First-principles data

Task: estimate the r²SCAN result for an O atom (bonded to 1 In and 2 Ga; 2.31 Å from the defect) at an O vacancy holding two H (charge 0; as two H on metals; the missing O was bonded to 1 In and 2 Ga; nearest metals Ga at 2.0 Å, In at 2.0 Å, Ga at 2.4 Å, Ga at 3.0 Å and Ga at 3.2 Å) in amorphous ternary oxide containing indium and gallium in a mole ratio of 1 to 5 (remark: not checked against measurements; a learned potential made the glass; with the core hole its sign may differ).
Answer: initial-state ΔBE(O 1s) vs. the O mean in the defect-free film 0.46 eV and ΔEB(O 1s, initial state) with respect to the same site in the defect-free cell 0.47 eV

Q: What does r2SCAN+rVV10 give for an MFM capacitor at V = 0 (film: Pca21 ZrO2 (001), both electrodes: TiN (111) with Ti termination) (8 cation planes thick, rock-salt TiN strained to fit the film, abrupt single-domain model, polarization counted from cubic fluorite, with 1/2 F added for each outermost cation at its top interface, polarized away from the top interface) (remark: not checked against measurements; a band edge is near the Fermi level in r2SCAN+rVV10, so carriers may spill into the film)?
A: The out-of-plane zero-field polarization of the structure at the film center, relative to cubic fluorite is 47.8 μC/cm2 and the D-field in the middle of the film is 46.4 μC/cm2.

Q: What does r2SCAN with HSE06 band edges give for Sr incorporated on the Al sublattice in ordered Ga0.875Al0.125As [F-43m] (an ordered alloy) (remark: such peaks were too low in GaN; this method missed its lab check on levels)?
A: The photoluminescence peak energy for radiative recombination of a conduction-band electron with the defect in charge state 0 is 0.74 eV.

Q: What does HSE give for a Si monovacancy in the vicinity of the Si0.75Ge0.25(110)/SiO2 interface with Si0.75Ge0.25 biaxially strained to the Si lattice parameter (8.7 Å into the Si0.75Ge0.25 from interface 1, at a site bonded to 4 Si) (remark: one site in one model; a nearby site is lower; a lower state of another sort isn't counted; this method missed its lab check)?
A: The E(0/-1) − EV, with EV of Si0.75Ge0.25 is 0.52 eV, the trap depth below the Si0.75Ge0.25 conduction band edge, 0/-1 transition is 0.38 eV, the E(0/-1) − EV, with EV of amorphous SiO2 is 4.35 eV, the energy from the 0/-1 transition level up to the amorphous SiO2 CBM is 3.13 eV, the E(-1/-2) − EV, with EV of Si0.75Ge0.25 is 0.58 eV and the trap depth below the Si0.75Ge0.25 conduction band edge, -1/-2 transition is 0.31 eV.

Q: What does r2SCAN+rVV10 give for the band of the scissor of CH2 bonded to three Mo (one mode per cell) at the reacting site after the step Me* → CH2* + H* (earlier: Me is adsorbed alone) on uncovered (110) face of molybdenum (1.1 nm² cell) (remark: not checked against measurements; the product may have lower forms)?
A: The IR intensity per cell from the dynamic dipole normal to the surface is 5.9 km/mol.

Q: What does r2SCAN+rVV10 give for the band of the antisymmetric deformation of CH3 bonded to Si (6 modes per cell) at the reacting site before the step Cl* + SiMe3* → SiMe3Cl (earlier: SiMe3Cl dissociates at its bond to Cl) on uncovered (111) face of iridium (1.0 nm² cell) (remark: not checked against measurements)?
A: The IR intensity per cell from the dynamic dipole normal to the surface is 2.5 km/mol.

Q: What does r2SCAN ΔSCF on r2SCAN+rVV10 geometries give for a C atom (bonded to 2 H, N and C; C-N 1.47 Å, C-C 1.52 Å) of intact adsorbed Hf(NEtMe)4 on Ru(0001), with a quarter layer of O in hcp hollows (2×2) (coverage 0.57 per nm²) (remark: its lab check passed, but had no case like this)?
A: The C 1s core-level binding energy relative to EF (calibrated against one experimental peak) is 285.42 eV.

Task: estimate the rev-vdW-DF2 result for an ordered monolayer of the thiol C4H10S (R-SH → RS* + H*, R = butyl, H* on a surface anion) on bare AlN(10-10) (2.59 molecules per nm², 2 per cell) (remark: not checked against measurements).
Answer: per-molecule reaction energy ΔEr (from the uncoated surface and gaseous reactant, ΔEr < 0 favorable) -3.29 eV and SAM formation energy per area vs the unfunctionalized surface and gas-phase precursor (favorable when negative) -8.5 eV/nm²

Q: What does RPBE on r2SCAN geometries give for the recoil ejection of HfF from the surface of fluorinated monoclinic HfO2(001), with 7.6 bridging F per nm², then modified (added HF: 0.9 per nm²) (kick along the outward normal to the group HfF as a whole, which has 4 Hf-O and 2 Hf-F bonds to the surface and whose Hf lies 1.74 Å below the highest atom, 1.06 nm² cell at 0 K) (remark: not checked against measurements)?
A: The energy cost of removing a neutral HfF group with both fragment and surface held rigid is 18.06 eV.

Task: estimate the harmonic transition-state theory on optB88-vdW//rev-vdW-DF2 result for the reaction of adsorbed N,N'-dimethylacetamidinate with adsorbed HCOOH to give adsorbed N,N'-dimethylacetamidine and adsorbed HCOO on Co(0001) (HMe-amd: N,N'-dimethylacetamidine, Me-amd: N,N'-dimethylacetamidinate) (remark: the same calculation in rev-vdW-DF2 missed its lab check on barriers).
Answer: log10 of the forward rate coefficient in s⁻¹ per surface site at 200 °C, for unit coverages of the reactants 10.8, log10 of the forward rate coefficient in s⁻¹ per surface site at 300 °C, for unit coverages of the reactants 11.1, log10 of the forward rate coefficient in s⁻¹ per surface site at 400 °C, for unit coverages of the reactants 11.3 and log10 of the reverse rate constant in s⁻¹ at 300 °C, per site at unit coverages 9.1

Task: estimate the DD-PBE0 on HSE06 geometries result for F incorporated on the O sublattice paired with La incorporated on the Zr sublattice in ordered Hf0.5Zr0.5O2 [Pc] (polar orthorhombic phase, Hf and Zr in alternate (001) planes, charge -1, spin 1/2, on the O site with 1 Hf and 2 Zr at a mean 2.11 Å, about C1 symmetry, nucleus: F with 1 Zr at 2.17 Å, 1 Hf at 2.18 Å and 1 La at 2.45 Å, part of the defect, 2.17 Å from the atom with the most spin) (remark: this charge is never the stable one).
Answer: isotropic ¹⁹F hyperfine coupling constant -4.82 MHz, anisotropic ¹⁹F hyperfine constant b (A∥ = a + 2b) 10.6 MHz and integrated spin magnetization in the atom's Voronoi volume 0.021 electrons

Task: estimate the ωB97X-D3(BJ) result for the gas-phase ligand exchange Sc(Me-amd)Cp2 + AlH3 → ScH(Me-amd)Cp + AlH2Cp (Me-amd: N,N'-dimethylacetamidinate).
Answer: ΔS of reaction at 1 bar and 298 K 34.0 J/(mol K) and ΣZPE(products) − ΣZPE(reactants) 0.2 kJ mol⁻¹

Task: estimate the r2SCAN+rVV10 result for the band of the bend of SiH bonded to two C and Si (the lower in wavenumber of 2 such; one mode per cell) beside the reacting site before the step C2H2(g) → C2H2* (at the two atoms of one dimer (bare Si and bare Si)) on otherwise H-passivated cubic (3C) SiC(001)-2×1 (1.5 nm² cell) (remark: not checked against measurements; less sure, as it couples to atoms that were held).
Answer: IR intensity per cell from the dynamic dipole normal to the surface 0.4 km/mol

Q: What does r²SCAN give for Hf diffusion along the Σ5(310)[001] STGB in fcc Cu (remark: this method missed its lab check)?
A: The energy of substitutional Hf above the most favourable Hf configuration there is 0.00 eV, the substitutional hafnium–copper vacancy pair energy relative to the most stable hafnium state there is 0.66 eV and the Hf interstitial(cy) energy relative to the Hf ground-state configuration there is 0.26 eV.

Task: estimate the HSE result for an O vacancy with one H inside, in amorphous InGaO (cation ratio In:Ga = 1:2) (mean over 6 sites with 1 In + 2 Ga around the site) (remark: a learned potential made the glass; not checked against measurements).
Answer: minimum one-step migration barrier of H from a metal cation to a lattice oxygen, giving OH, in the +1 charge state 1.18 eV

Task: estimate the r²SCAN result for Zr diffusion by exchange with a vacancy in Ta2N [P-31m] (on Ta's site, paired with a vacancy of Ta) (remark: this method missed its lab check).
Answer: activation energy for diffusion with a frozen-in vacancy concentration 3.63 eV

Q: What does rev-vdW-DF2 give for gaseous Al2(OSiMe3)2Cl4 (from the crystal with space group P21/c, 2 formula units per primitive cell)?
A: The lowest normal-mode frequency (harmonic) is 19 cm-1.

Q: What does r2SCAN+rVV10 give for the W/o-Hf0.5Zr0.5O2/W stack in short circuit ((001)-oriented Pca2_1 film, (110)-oriented metal) (8 cation planes thick, ordered alloy, bcc W strained to fit the film, abrupt single-domain model, polarization counted from cubic fluorite, with Nb in place of the metal of the electrode's first plane at its top interface, polarized away from the top interface, at the interface that the polarization points toward) (remark: not checked against measurements)?
A: The Hf(film)–W(electrode) contacts per unit interface area is 15.1 per nm², the minimum Hf(film)–W(electrode) interatomic distance d_min is 2.83 Å and the avg. contact length, film Hf to electrode W is 3.29 Å.

Q: What does PBE0-D3(BJ)/SMD//B3LYP-D4 give for the combined attack of HF and H3O⁺ in water that cleaves the Ge–N bond of the oxidized germanium nitride surface model GeF3-NHGe(OH)3 (3 further explicit waters, etchant at 1 mol/L, its parts already together, associative path) (remark: this method missed its lab check)?
A: The complexation free energy at 25 °C (reactant complex minus separated reactants) is 26.1 kJ mol⁻¹, the free-energy difference at 25 °C (first intermediate, an adduct, minus separated reactants) is 4.8 kJ mol⁻¹, the ΔG‡ of TS2 (3 H transfers) measured from the separated reactants at 25 °C is 11.6 kJ mol⁻¹, the Gibbs free energy of the second intermediate (adduct) relative to the separated reactants at 25 °C is -19.9 kJ mol⁻¹, the G(TS3) − G(separated reactants) at 25 °C for forming the Ge–F bond with 2 H transfers is -2.6 kJ mol⁻¹ and the G_rel of the 3rd intermediate (adduct, T = 25 °C, zero at isolated reactants) is -52.3 kJ mol⁻¹.

Task: estimate the ωB97X-D3(BJ) result for the homogeneous gas reaction in which RuCl4 and SiH2Cl2 swap ligands to yield RuHCl3 and SiHCl3 (remark: a ground state's spin is unsure).
Answer: Ru–Cl interatomic distance for the bond that reacts in the first reactant 2.16 Å, Mayer bond order of the first reactant's reacting ruthenium–chlorine bond 1.10 and atomic charge of Ru in the first reactant from Hirshfeld population analysis 0.51 e

Task: estimate the GGA-PBEsol result for an isolated Ni adatom on graphene under 1.5% biaxial tensile strain (remark: the same calculation in r2SCAN+rVV10 missed its lab check on metal adatoms).
Answer: adsorption energy referenced to the isolated gas-phase atom (negative if bound) -2.274 eV

Q: What does PBE0-D3(BJ)/SMD//B3LYP-D4 give for the cleavage of the Si–N bond in the cluster model Si(SiH3)3–NHSiH3 of silicon-rich nitride by the anion HF2⁻ in water (3 further explicit waters, etchant at 1 mol/L, associative path) (remark: this method missed its lab check)?
A: The complexation free energy at 25 °C (reactant complex minus separated reactants) is 27.5 kJ mol⁻¹, the Gibbs energy of activation for TS1 measured from the separated reactants (Si-F formation and H transfer, 25 °C) is 55.1 kJ mol⁻¹, the Gibbs free energy of the intermediate (adduct) relative to the separated reactants at 25 °C is 14.3 kJ mol⁻¹ and the product-complex free energy at 25 °C, referenced to the free reactants is 2.9 kJ mol⁻¹.

Q: What does rev-vdW-DF2 give for atomic H adsorbed on Al/Sc-terminated Al3Sc(111) precovered with 2.5 (MeCp) per nm² (2.03 nm² cell) (remark: this method missed its lab check on clean surfaces; the surface itself rearranges; may include a further rebuilding of the surface; the clean surface's cell may differ in width)?
A: The change in E_ads with respect to the pristine surface (positive = less strongly bound) is 0.09 eV.

Q: What does r²SCAN give for an O atom (bonded to 1 In and 2 Ga; 2.64 Å from the defect) at interstitial H (charge -1; as H on metal; nearest metals Ga at 1.6 Å, In at 1.9 Å, Ga at 2.9 Å, In at 3.3 Å and Ga at 3.4 Å) in amorphous multicomponent oxide with In, Ga and Zn cations in a mole ratio of 2:3:1 (remark: not checked against measurements; a learned potential made the glass; usually not the lowest form at this charge; includes a lasting rearrangement of the glass; without the cell's charged background, about 0.2 eV higher per unit of positive charge; with the core hole its sign may differ)?
A: The initial-state ΔBE(O 1s) vs. the O mean in the defect-free film is 0.20 eV and the ΔEB(O 1s, initial state) with respect to the same site in the defect-free cell is 0.18 eV.